| crystal | space group | system | method | E − E(Fmm2 order, 100% unlike pairs) [meV/atom] |
|---|---|---|---|---|
| Zn2Au3Cu3Ba8 | Fmm2 | Fmm2 order with 25% unlike pairs | PET-OMat-S (machine-learned potential) | 0.145 |